Computed values

AM05 run on TaRhNi2 (Amm2), neutral C at an interstitial site (C(i)), 32-atom cell finished: DOS near EF (about ±0.4 eV) = 0.530 states/eV per atom
r²SCAN run on U2RhC2 (I4/mmm), substitutional B impurity at the C site (BC), 1 in 10 finished: DOS near EF (about ±0.4 eV) = 0.960 states/eV per atom, near-EF spin polarization = 67.20 %, net spin magnetisation per cell = 12.66 Bohr magnetons, maximum spin magnetic moment on a single atom = 1.203 Bohr magnetons